Computed values

We ran r2SCAN with half a core hole on an O atom (neighbours Ga at 1.89 Å (which has 4 O), Ga at 1.92 Å (5 O), Ga at 2.05 Å (5 O), Ga at 2.07 Å (6 O)) in low-density a-InGaZnO4 (ρ = 5.53 g/cm³) (undefected host, quenched structure no. 7, broadening width 1 eV, energies corrected to reproduce the experimental peak in ZnO) (remark: not checked against measurements; a learned potential made the glass) and found that its σ_peak (O K-edge absorption, 1st of 3 peaks) is 1.27 Mb, its absolute height of the 2nd of 3 peaks in the oxygen K-edge absorption spectrum is 0.97 Mb and its O K-edge absorption cross section at the 3rd of 3 peaks is 0.81 Mb.
We ran r2SCAN with a full core hole on an O atom (of a hydroxyl; neighbours Ga at 1.93 Å (which has 5 O), In at 2.21 Å (6 O), Ga at 2.34 Å (5 O); H at 0.983 Å; 0.98 Å from the defect) at interstitial H (charge +1; as a hydroxyl; nearest metals Ga at 2.4 Å, In at 2.6 Å, Ga at 2.8 Å, Ga at 2.9 Å and In at 3.0 Å) in In-Ga-O in the amorphous phase (In:Ga at. ratio 2:1) (broadened by 1 eV, energy scale aligned to the experimental peak of ZnO) (remark: not checked against measurements; a learned potential made the glass) and found that its σ_peak (O K-edge absorption, 1st of 2 peaks) is 1.11 Mb and its absolute height of the 2nd of 2 peaks in the oxygen K-edge absorption spectrum is 1.18 Mb.